First-principles data

When the reaction La-O + HF → La-F + H-O of one molecule with one La-O bond in amorphous-phase La$_2$Hf$_2$O$_7$ (reacting La–O bond of 2.39 Å, one selected for a low-lying TS, attacked La 8-fold coordinated by O, leaving O with 1 Hf and 2 La neighbours at 100° and 115° to the bond, product state) is calculated with r²SCAN+rVV10 (remark: a learned potential made the glass; other bonds change too; the molecule falls apart with no barrier; the attacked bond doesn't fully break), the Bader atomic charge Q of the attacked lanthanum centre is 2.16 e, the Bader effective charge of the departing O atom is -1.38 e, the Bader charge on the F atom of the molecule is -0.83 e and the transferred-H Bader charge is 0.65 e.